| formula | method | remark | energy change on adsorbing an isolated atom on the surface (negative if bound) [eV] |
|---|---|---|---|
| one adsorbed N atom on an Al(100) substrate | DFT-PBEsol | not checked against measurements | -6.657 |
| isolated Ru adatom on Ta(110) with 25% Pb in the top layer | DFT-PBEsol | the same calculation in r2SCAN+rVV10 missed its lab check on metal adatoms; the added element's arrangement is assumed | -7.105 |
| isolated W adatom on Cu(111) with 25% Ga in the top layer | RPBE | the same calculation in r2SCAN+rVV10 missed its lab check on metal adatoms; functionals disagree on its spin; the added element's arrangement is assumed | -2.673 |
| one adsorbed Co atom on an Pt(100) substrate | r2SCAN+rVV10 | this method missed its lab check on metal adatoms | -5.105 |